Calculated properties

rSCAN predicts that BaSc2ZrO6 (#123) (at the lattice parameters of BaAl2ZrO6) has a harmonic average of the effective mass of holes over crystal directions of 0.881 mₑ.
PBE gives GaSc3N4 (#12) a harmonic average of the effective mass of holes over crystal directions of 0.466 mₑ.
rSCAN predicts that NaLiS2 (#194) has a harmonic average of the effective mass of holes over crystal directions of 0.965 mₑ.
PBE predicts that BaAlSiH (P3m1) (+1% biaxial strain in the (0001) plane, other dimensions held) has a harmonic average of the effective mass of holes over crystal directions of 0.694 mₑ, a strain energy per atom of 1.877 meV per atom and an avg. in-plane stress (+ = tension) of 1.478 GPa.
PBEsol gives zincite (zinc oxide) a harmonic average of the effective mass of holes over crystal directions of 0.399 mₑ. In the lab, it shows a hole mass of 0.59 m_e (wurtzite).
PBE predicts that SnSi5C6 (#156) (-1.5% uniaxial deformation along [11-20]) has a harmonic average of the effective mass of holes over crystal directions of 0.616 mₑ.
PBE+D3(BJ) predicts that alpha-NaAlO2 (R-3m) (remark: doubtful) has a harmonic average of the effective mass of holes over crystal directions of 2.343 mₑ.
revPBE predicts that InGa4AlN6 (#156) (-2% uniaxial deformation along [0001]) has a harmonic average of the effective mass of holes over crystal directions of 0.679 mₑ.
LDA predicts that Ge2Y2Te5 (#164) has a harmonic average of the effective mass of holes over crystal directions of 0.534 mₑ, a Hill-averaged shear modulus GH of 22.61 GPa, a modulus of elasticity (Hill average) of 56.47 GPa, a C11 of 81.85 GPa and a C12 of 19.34 GPa.
SCAN predicts that Mg2CdCaS4 (#8) has a harmonic average of the effective mass of holes over crystal directions of 1.673 mₑ.
LDA predicts that BaCaOSe (#123) (remark: doubtful) has a harmonic average of the effective mass of holes over crystal directions of 1.085 mₑ.
PBE+D3(BJ) gives W3MoS4Se4 (#156) (-1.2% uniaxial deformation along [1-100]) a harmonic average of the effective mass of holes over crystal directions of 0.864 mₑ, a strain energy per atom of 1.882 meV per atom and a uniaxial stress σ (positive in tension) of -2.637 GPa.
PBEsol gives ScInAl2N4 (P2/m) (remark: doubtful) a harmonic average of the effective mass of holes over crystal directions of 0.538 mₑ.
GFN1-xTB (tight binding) predicts that W2Mo2S5Se3 (#8) has a harmonic average of the effective mass of holes over crystal directions of 1.011 mₑ.
LDA gives Cd6S2SeTe3 (#8) a harmonic average of the effective mass of holes over crystal directions of 0.152 mₑ.
optB88-vdW predicts that InGaSSe (#187) has a harmonic average of the effective mass of holes over crystal directions of 0.300 mₑ.
PBEsol gives YScAl2O6 (#164) a harmonic average of the effective mass of holes over crystal directions of 1.143 mₑ.
PBE predicts that Y6ScInN8 (C2/m) (+2.25% uniaxial strain along [001]) has a harmonic average of the effective mass of holes over crystal directions of 0.492 mₑ, a strain energy per atom of 5.500 meV per atom and a uniaxial stress σ (positive in tension) of 5.574 GPa.
LDA gives GeHfO4 (#65) a harmonic average of the effective mass of holes over crystal directions of 1.744 mₑ.
revTPSS gives CdSnZnO3 (#25) a harmonic average of the effective mass of holes over crystal directions of 0.933 mₑ.
LDA predicts that Y2CdSe4 (#227) (under 2 GPa) has a harmonic average of the effective mass of holes over crystal directions of 0.283 mₑ.
PBEsol gives GeSi5N8 (#6) (+2% uniaxial deformation along [010]) a harmonic average of the effective mass of holes over crystal directions of 1.026 mₑ and a uniaxial stress σ (positive in tension) of 8.939 GPa.
PBEsol predicts that BaSrTi2O6 (P4mm) (+3% biaxial strain in the (001) plane) (remark: doubtful) has a harmonic average of the effective mass of holes over crystal directions of 1.187 mₑ.
PBEsol gives ScInGa2O6 (#146) (at the lattice parameters of ScAl2InO6) (remark: doubtful) a harmonic average of the effective mass of holes over crystal directions of 2.739 mₑ.